{"compound": "trigonal Ti3NbSn2C2", "space_group": "P3m1", "method": "r2SCAN", "EFG tensor eigenvalue Vzz for Nb [×10²¹ V/m²]": 2.59, "EFG asymmetry (Nb)": 0.00, "Nb NQCC (absolute value) [MHz]": 20.0, "highest ν_NQR(Nb) [MHz]": 3.33}